DFT results

* AcInSe₂ (actinium indium selenide) (I4₁/amd, tetragonal): optB86b-vdW formation enthalpy -1.34 eV/atom
* Li5Fe3O8 (C2): r2SCAN+U formation enthalpy -1.87 eV/atom
* Fe2SBr2 (C2/m): r2SCAN+rVV10 formation enthalpy -0.57 eV/atom
* Ba₂Ag₄O₃ (barium silver oxide) (Cmmm, orthorhombic): DFT (r2SCAN) formation enthalpy -1.15 eV/atom
* Ca₃Ag₄Si₃ (calcium silver silicide) (Pmc2₁, orthorhombic): DFT (r2SCAN) formation enthalpy -0.38 eV/atom
* LuAl₃O₆ (lutetium aluminum oxide) (Pca2₁, orthorhombic): DFT (r2SCAN) formation enthalpy -3.42 eV/atom
* Hg₃Cd₂Te₅ (mercury cadmium telluride) (P3₂21, trigonal): DFT (r2SCAN) formation enthalpy -0.29 eV/atom
* CaRu₂O₅ (calcium ruthenium oxide) (P4₂/mnm, tetragonal): DFT (r2SCAN) formation enthalpy -1.67 eV/atom
* Sb (Imma, orthorhombic), non-spin-polarized: r2SCAN+rVV10 formation enthalpy 0.01 eV/atom; vs experimental value: Sb (amorphous, IV explosive): formation enthalpy 2.54 kcal/mol, or 0.11 eV/atom (298 K)
* BaCuFeO₃ (barium copper iron oxide) (P2/c, monoclinic): r2SCAN+U formation enthalpy -1.80 eV/atom
* LaOs₃O₉ (lanthanum osmium oxide) (P3̄c1, trigonal): hybrid DFT (HSE06) formation enthalpy -1.41 eV/atom
* intermetallic TiNbSn₂ (P2/m, monoclinic): DFT (r2SCAN) formation enthalpy -0.20 eV/atom